DFT results

Na2MgF4 [Pbam]; PET-MAD corrected by r2SCAN; magnitude of the volume change on melting: 11.7 %; specific latent heat of fusion: 507 kJ/kg